GaBNP (P3m1, trigonal); MN12-SX; calculated smallest valence-to-conduction band gap at the same k-point 1.260 eV
Mg2Hg4TeSe5 (Cm, monoclinic); GGA-PBEsol; bulk modulus B 47 GPa
NiCu3 (C2/m, monoclinic); HSE (remark: doubtful); atomic volume 11.8 A^3/atom
ordered Mg0.75Zn0.25Se (Amm2, orthorhombic), +2% biaxial strain in the (010) plane; r²SCAN; atomic volume 27.0 A^3/atom
K2Li2HfTe4 (C222, orthorhombic); HSE; calculated energy band gap 2.44 eV
Fe2Pd (Fd-3m, cubic); HSE (remark: doubtful); lowest ω_opt(Γ) (< 0 if imaginary) 85.97 1/cm
BaLaS2F (P4/nmm, tetragonal), +0.5% biaxial strain in the (100) plane; revPBE0; calculated smallest valence-to-conduction band gap at the same k-point 2.179 eV; strain energy Es 0.407 meV/atom; average in-plane stress (tensile positive) 0.485 GPa
PbSi4C5 (P3m1, trigonal); GGA-PBEsol; second-order elastic constant C44 105.9 GPa; polycrystalline Poisson's ratio ν (Hill average) 0.205; longitudinal sound velocity vl (polycrystalline) 8.286 km/s; transverse acoustic velocity vT in polycrystalline form 5.045 km/s; Debye characteristic temperature from elastic data 730.8 K
ScInAl2N4 (C2/m, monoclinic); r²SCAN (remark: doubtful); harmonic mean of the directional hole effective masses 0.570 m0
V4N (Cmmm, orthorhombic); PBEsol+DMFT; calculated energy band gap 0.00 eV
NiGaP (F-43m), on the lattice of NiAlP; LDA; density of states N(E) averaged over approximately EF ± 0.2 eV 0.275 states/eV per atom; average vF 6.362 10⁵ m/s; highest spin moment of any atom 0.000 Bohr magnetons
L12 TiPt3 (Pm-3m); GGA-PBEsol (remark: without LO-TO splitting); top zone-centre optical mode 177 1/cm
MAX-phase Mn2GaC; HSE; transverse acoustic velocity vT in polycrystalline form 3.705 km/s; Debye characteristic temperature from elastic data 526.8 K
In3Al3P5Sb (Cm, monoclinic); PBEsol+D3; calculated smallest valence-to-conduction band gap at the same k-point 0.821 eV
TaIr2B4 (Immm); LAK; density of states N(E) averaged over approximately EF ± 0.2 eV 0.171 states/eV per atom
Mn4Al3Si (P4/mmm); MACE-MPA-0 (machine-learned potential) (remark: doubtful: it relaxed to a cell whose proportions differ from the given one's by over 8%; without LO-TO splitting); top zone-centre optical mode 284 1/cm